AFQMC on cohesion (with the RPA's size correction) predicts that ZnTe (F-43m) has an AFQMC atomization energy per atom of 2.47 eV/atom and a proportion of the cohesion energy arising from correlation effects of 45.7 %. When it is measured, the cohesive energy is 106.3 kcal/mol.
AFQMC on cohesion (with the RPA's size correction) predicts that Föppl-structure Li2O2 has an AFQMC atomization energy per atom of 3.75 eV/atom and a proportion of the cohesion energy arising from correlation effects of 45.2 %.
AFQMC on cohesion (with the RPA's size correction) predicts that Ga2AlN3 (Imm2) has an AFQMC atomization energy per atom of 4.99 eV/atom and a proportion of the cohesion energy arising from correlation effects of 41.5 %.
AFQMC on cohesion (with the RPA's size correction) gives ilmenite-type MgSnO3 (R-3) an AFQMC atomization energy per atom of 5.012 eV/atom and a proportion of the cohesion energy arising from correlation effects of 40 %.
AFQMC on cohesion (with the RPA's size correction) predicts that KPN2 (I-42d) has an AFQMC atomization energy per atom of 4.182 eV/atom and a proportion of the cohesion energy arising from correlation effects of 52 %.
AFQMC on cohesion (with the RPA's size correction) gives stannite CuZn2InSe4 an AFQMC atomization energy per atom of 3.156 eV/atom and a proportion of the cohesion energy arising from correlation effects of 43 %.
AFQMC on cohesion (with the RPA's size correction) gives SrZn2As2 (P-3m1) an AFQMC atomization energy per atom of 2.86 eV/atom and a proportion of the cohesion energy arising from correlation effects of 47.9 %.
AFQMC on cohesion (with the RPA's size correction) gives RaSiN2 (Cmce) an AFQMC atomization energy per atom of 5.248 eV/atom and a proportion of the cohesion energy arising from correlation effects of 43 %.
AFQMC on cohesion (with the RPA's size correction) predicts that antifluorite K2O has an AFQMC atomization energy per atom of 2.655 eV/atom and a proportion of the cohesion energy arising from correlation effects of 57 %. Measurements on it find a cohesive energy of 189.2 kcal/mol (antifluorite).
AFQMC on cohesion (with the RPA's size correction) gives AgPtO2 (P2/m) an AFQMC atomization energy per atom of 3.99 eV/atom and a proportion of the cohesion energy arising from correlation effects of 64 %.
AFQMC on cohesion (with the RPA's size correction) gives zincblende AlP an AFQMC atomization energy per atom of 4.32 eV/atom and a proportion of the cohesion energy arising from correlation effects of 38 %. Measurements on it find a cohesive energy of 198 kcal/mol (zincblende).
AFQMC on cohesion (with the RPA's size correction) gives Rb2P2S6 (Immm) an AFQMC atomization energy per atom of 3.492 eV/atom and a proportion of the cohesion energy arising from correlation effects of 48 %.
AFQMC on cohesion (with the RPA's size correction) predicts that As2Cl (C2/m) has an AFQMC atomization energy per atom of 2.76 eV/atom and a proportion of the cohesion energy arising from correlation effects of 69 %.
AFQMC on cohesion (with the RPA's size correction) gives Mg2GeSiN4 (Pmn2_1) an AFQMC atomization energy per atom of 4.927 eV/atom and a proportion of the cohesion energy arising from correlation effects of 41 %.
AFQMC on cohesion (with the RPA's size correction) predicts that K2CdZnF6 (P4/mmm) has an AFQMC atomization energy per atom of 3.665 eV/atom and a proportion of the cohesion energy arising from correlation effects of 28 %.
AFQMC on cohesion (with the RPA's size correction) predicts that scheelite-type BaWO4 has an AFQMC atomization energy per atom of 6.44 eV/atom and a proportion of the cohesion energy arising from correlation effects of 43 %.
AFQMC on cohesion (with the RPA's size correction) gives β-GaO(OH) an AFQMC atomization energy per atom of 4.45 eV/atom and a proportion of the cohesion energy arising from correlation effects of 38 %.
AFQMC on cohesion (with the RPA's size correction) gives RbBaBr3 (R3c) an AFQMC atomization energy per atom of 3.677 eV/atom and a proportion of the cohesion energy arising from correlation effects of 23 %.
AFQMC on cohesion (with the RPA's size correction) gives BaZrN2 (P4/nmm) an AFQMC atomization energy per atom of 5.868 eV/atom and a proportion of the cohesion energy arising from correlation effects of 43 %.
AFQMC on cohesion (with the RPA's size correction) predicts that α-GeTe has an AFQMC atomization energy per atom of 3.209 eV/atom and a proportion of the cohesion energy arising from correlation effects of 67 %. In the lab, GeTe (R3m) shows a cohesive energy of 589 kJ/mol, or 3.05 eV per atom (heats of formation).
AFQMC on cohesion (with the RPA's size correction) predicts that rocksalt PbS has an AFQMC atomization energy per atom of 3.78 eV/atom and a proportion of the cohesion energy arising from correlation effects of 54 %. In the lab, it shows a cohesive energy of 574.2 kJ/mol, or 2.976 eV per atom (298 K).
AFQMC on cohesion (with the RPA's size correction) predicts that MgAlON (Pca2_1) has an AFQMC atomization energy per atom of 5.44 eV/atom and a proportion of the cohesion energy arising from correlation effects of 32 %.
AFQMC on cohesion (with the RPA's size correction) gives SrTiN2 (P4/nmm) an AFQMC atomization energy per atom of 5.457 eV/atom and a proportion of the cohesion energy arising from correlation effects of 51 %.
AFQMC on cohesion (with the RPA's size correction) gives calcite-type GaBO3 an AFQMC atomization energy per atom of 5.84 eV/atom and a proportion of the cohesion energy arising from correlation effects of 31.4 %.
AFQMC on cohesion (with the RPA's size correction) gives SrMg2Ga2N4 (Cm) an AFQMC atomization energy per atom of 4.17 eV/atom and a proportion of the cohesion energy arising from correlation effects of 46.4 %.
AFQMC on cohesion (with the RPA's size correction) gives CuBeGaSe3 (Cm) an AFQMC atomization energy per atom of 3.724 eV/atom and a proportion of the cohesion energy arising from correlation effects of 40 %.
AFQMC on cohesion (with the RPA's size correction) gives KAg2Cl3 (Immm) an AFQMC atomization energy per atom of 2.95 eV/atom and a proportion of the cohesion energy arising from correlation effects of 34 %.
AFQMC on cohesion (with the RPA's size correction) gives PbMg2Cl6 (P-31m) an AFQMC atomization energy per atom of 3.505 eV/atom and a proportion of the cohesion energy arising from correlation effects of 30 %.
AFQMC on cohesion (with the RPA's size correction) predicts that argutite (GeO2) has an AFQMC atomization energy per atom of 5.07 eV/atom and a proportion of the cohesion energy arising from correlation effects of 44 %. In the lab, GeO2 (P42/mnm) shows a cohesive energy of 340.9 kcal/mol (rutile).
AFQMC on cohesion (with the RPA's size correction) predicts that AgAuO2 (P2_1/c) has an AFQMC atomization energy per atom of 3.091 eV/atom and a proportion of the cohesion energy arising from correlation effects of 76 %.
AFQMC on cohesion (with the RPA's size correction) predicts that CuCd2InSe4 (I-42m) has an AFQMC atomization energy per atom of 3.02 eV/atom and a proportion of the cohesion energy arising from correlation effects of 44 %.
AFQMC on cohesion (with the RPA's size correction) gives defect chalcopyrite MgGa2Se4 an AFQMC atomization energy per atom of 3.512 eV/atom and a proportion of the cohesion energy arising from correlation effects of 39 %.